Simulation summary

| crystal | symmetry | functional | remark | total energy minus that of the Cm configuration in which 75% of pairs are unlike [meV per atom] |
|---|---|---|---|---|
| orthorhombic TaNbCN | Pmn2_1 | PET-OMat-S (machine-learned potential) | - | 0.937 |
| monoclinic ordered Ge0.5Si0.5O2 | Cc | DFT-LDA | doubtful: it includes the strain energy of another functional's geometry | -4.723 |